Computed values

With Boltzmann transport at a constant relaxation time (r²SCAN's bands fitted to HSE06's, with spin-orbit coupling), we obtain for CdAs2 (space group I4122) (temperature: 900, bands: hse06, doping: 19) a Seebeck coefficient at 900 K and an electron concentration of 10¹⁹ cm⁻³ in the constant relaxation time approximation of -324 uV/K, an electron inertial (conductivity) effective mass at 900 K for n = 10¹⁹ cm⁻³ of 0.22 m₀, a Fermi surface complexity factor at an electron concentration of 10¹⁹ cm⁻³ and 900 K of 2.5, an n-type PF_max (900 K, τ = 10 fs) of 28.8 μW/(cm K²), a best-axis power factor S²σ at optimal electron doping at 900 K for a relaxation time of 10 fs of 46.7 μW/(cm K²) and an n-type power factor anisotropy at 900 K (best-axis peak over worst-axis value at the same doping) of 2.4.